First-principles data

Formula	Symmetry	System	Functional	Remark	Result
monoclinic Bi24Ga7AsO48	Cm	-	r2SCANh	-	ΔH_f -1.38 eV atom⁻¹
monoclinic Ag4CdGe2S7	Cc	-	r2SCAN+rVV10	-	flatness of the minimum-surface-energy crystal shape 1.043
orthorhombic Er4SiTe3 (201) surface	Cmmm	-	DFT-r2SCAN	on (201), N next to Er, H to Er and Si	energy barrier for NH3 dissociation from the molecularly adsorbed state (r²SCAN) 1.02 eV; r2SCAN dissociative adsorption energy of NH3 (adjacent fragments) -0.83 eV; r2SCAN transition-state energy for NH3 dissociation -0.077 eV
orthorhombic BaCu3O4	Cmmm	-	HSE06, on the structure from r2SCAN+U	-	optical dielectric constant 4.27
hexagonal PrPt5 (10-11) surface	P6/mmm	-	DFT-r2SCAN	-	surface energy 1.84 J/m²
rock-salt NbC	Fm-3m	dilute N solute	DFT-r2SCAN	-	C-site substitutional solution enthalpy of N -1.20 eV; enthalpy of solution of N substituting for C at the solubility limit 0.18 eV; change in supercell volume on replacing one carbon atom with nitrogen -0.7 Å3
hexagonal BaAl5	P6/mmm	-	DFT-PBEsol	-	density 3.53 g/cm^3; total DOS at the Fermi energy 0.41 per eV per atom
monoclinic Sc6GeS5 (131) surface	C2/m	-	DFT-r2SCAN	-	electron work function 2.98 eV